Simulation summary

1. KLu2NbO6 in P21/c: MACE-MPA-0 (machine-learned potential) wavenumber of the lowest-lying optical phonon at the Brillouin zone centre (negative if imaginary) -40.27 1/cm
2. orthorhombic MgSr5Ba3 in #44: PET-OMat-S (machine-learned potential) average volume per atom 52.8 Å^3/atom
3. tetragonal AlRu5W4 in #123: BEEF-vdW electronic DOS in a window of about ±0.2 eV centered on the Fermi energy 0.899 states/eV per atom
4. rhombohedral ZrTe2 in #166: SCAN+rVV10 average volume per atom 32.1 Å^3/atom
5. monoclinic GeSbS in #12: r2SCAN+rVV10 theoretical electronic band gap 0.00 eV
6. monoclinic Ge2TeSe6 in #12, +1.6% (010) biaxial strain, out-of-plane dimension fixed: HSE06 hybrid DFT theoretical electronic band gap 0.00 eV
7. monoclinic Bi2MgO4 in #12, at 6 GPa: HSE06 hybrid DFT theoretical electronic band gap 2.79 eV
8. Au4TeO5 in I4mm: r2SCAN meta-GGA (remark: doubtful) formation enthalpy -0.22 eV atom⁻¹